DFT results

| compound | symmetry | system | functional | remark | result | expt. |
|---|---|---|---|---|---|---|
| NaCl-type stannous selenide(110) slab | - | 10.5 Å film | LDA | - | work function 4.3 eV | SnSe (Pnma): work function = 3.9 eV |
| MoSSe | P3m1 | 2D slab, 4 layers | PBE+D3(BJ) | doubtful | work function 5.9 eV | - |
| rock-salt cadmium(II) telluride(110) slab | - | 6.4 Å film | MACE-MPA-0 (machine-learned potential) | - | surface energy 0.3 J/m2 | - |
| ordered MgAl0.5In0.5PO5 | P21 | neutral O monovacancy (V_{O}) (site 7 of 10), 32-atom cell | PBEsol | - | largest shift of a host atom 0.650 Å | - |
| ordered Hf0.25Zr0.75N | R-3m | neutral Hf monovacancy (V_{Hf}), 32-atom cell | r2SCAN+rVV10 | - | density of states within about 0.4 eV of the Fermi level 0.274 states/eV per atom | - |
| GdPt3(111) slab | Pm-3m | 7.1 Å film | PBE | - | density of states within about 0.2 eV of the Fermi level 0.897 states/eV per atom; spin polarisation near the Fermi level 1.44 %; largest spin moment on one atom 6.951 μB | - |
| GeSe2 (germanium(IV) selenide) | I-42d | (110) face, 6.4 Å film | PET-OMAD-S (machine-learned potential) | - | surface energy 0.5 J/m2 | - |
| Ga2PSb | R3m | (11-20) surface, 8.3 Å film | PBE | - | ionization energy 4.9 eV | - |
| L10 NiPt | P4/mmm | - | PBEsol | doubtful: the average over energy may be far from the value at the Fermi level itself, and can even change the other way | density of states within about 0.4 eV of the Fermi level 1.441 states/eV per atom | - |
| C11b CuZr2(110) slab | - | 6.8 Å film | EAM (force field) | - | surface energy 1.3 J/m2 | - |
| AgCuCd | Imma | - | PBE | - | density of states within about 0.4 eV of the Fermi level 0.333 states/eV per atom | - |
| SnGeSiN4(010) slab | P21/m | 4.7 Å film | PBE+D3(BJ) | - | ionization energy 5.8 eV | - |
| ordered In0.5Ga0.5N | P3m1 | - | PBEsol | - | volume 13 Å³/atom | - |
| wurtzite beryllium monoxide(10-10) slab | P63mc | 4.7 Å film | PBEsol | - | ionization energy 6.9 eV | - |
| Ti3VO8 | Pm | - | LDA+U | - | largest spin moment on one atom 0.739 μB | - |
| Hf3Sb | P63/mmc | - | PBE | - | density of states within about 0.2 eV of the Fermi level 1.204 states/eV per atom | - |
| Al3PAs2 | P3m1 | under +1.2% of biaxial strain in the (0001) plane ({111} on the underlying cubic axes) | PBEsol | - | lattice constant a 4.015 Å; lattice constant c 9.648 Å | - |
| HfZr3Mn8 | P3m1 | - | PBEsol | - | energy of formation -0.2 eV/atom | - |
| L10 FeNi(110) slab | P4/mmm | 8.7 Å film | AM05 | - | density of states within about 0.2 eV of the Fermi level 0.867 states/eV per atom; spin polarisation near the Fermi level -58.31 %; largest spin moment on one atom 2.939 μB | - |
| ordered W0.5Mo0.5S2 | P-6m2 | neutral S monovacancy (V_{S}) (next to 3 W), 24-atom cell, from the pure elements | PET-OMAD-S+D3(BJ) (machine-learned potential) | - | defect formation energy 3.7 eV | - |
| CsOs2O6 | I41/amd | neutral Cs monovacancy (V_{Cs}), 36-atom cell | PBE | - | density of states within about 0.4 eV of the Fermi level 0.655 states/eV per atom | - |
| ordered Ga0.2Al0.8P(100) slab | I-4m2 | 7.8 Å film | r²SCAN | - | electron affinity 4.3 eV | - |
| tr6-calcium digermanide(11-20) slab | - | 4.0 Å film | PBEsol | - | surface energy 0.8 J/m2 | - |
| Ru4Co3(11-20) slab | R-3m | 3.9 Å film | SevenNet-l3i5 (machine-learned potential) | - | surface energy 2.8 J/m2 | - |
| MoCrS4 | P-6m2 | neutral Cr on the S site (Cr_{S}) (next to 3 Cr), 24-atom cell | rVV10 | doubtful | mean outward shift of the defect site's first shell of neighbours 0.016 Å; largest shift of a host atom 0.143 Å | - |
| ordered Hg0.5Zn0.5S(11-20) slab | P3m1 | 7.9 Å film | PBEsol | - | mean distance to the nearest neighbour 2.330 Å; distance between the film's outermost nuclei 6.598 Å; shortest distance between two atoms 2.248 Å | - |
| cubic strontium titanium trioxide | Pm-3m | neutral Ti on the Sr site (Ti_{Sr}), 40-atom cell, from the pure elements | PBEsol | - | defect formation energy 5.0 eV | - |
| ordered TaAs0.5P0.5(010) slab | Imm2 | 8.5 Å film | PBE | - | density of states within about 0.2 eV of the Fermi level 0.673 states/eV per atom | - |
| SnSiC2 | Imm2 | - | r²SCAN | - | volume 14 Å³/atom | - |
| ZnSiN2 (zinc silicon nitride) | R3m | - | PET-OMat-S (machine-learned potential) | - | volume 11 Å³/atom | - |
| NbSi5C3Ge3 | P3m1 | N substituting for C (N_{C}) (site 3 of 3), 16.7% N | PBE | - | lattice constant a 3.514 Å; lattice constant c 18.10 Å; mean distance from the doped site to its 4 nearest neighbours 2.007 Å; change in volume per atom 0.963 % | - |
| AlAs (aluminium arsenide) | - | slab model of the (110) surface, about 14 Å thick | PBE0@PBE | - | ionization energy 6.1 eV | - |